{"formula": "φ-AgIn2", "xc": "PBEsol", "remark": "without LO-TO splitting", "highest-frequency Γ mode without LO–TO splitting [cm^-1]": 173}